LAK on r²SCAN geometries run on a-InGaZnO₄ at a low density of 5.53 g/cm³, O atom (bonded to 1 In and 2 Ga; 3.17 Å from the defect) at interstitial H (charge +1; as a hydroxyl; nearest metals Zn at 2.5 Å, Zn at 2.5 Å, In at 2.8 Å, Zn at 3.4 Å and In at 3.5 Å) (remark: such values missed their lab check; a learned potential made the glass) finished: ¹⁷O QCC (C_Q) = 3.01 MHz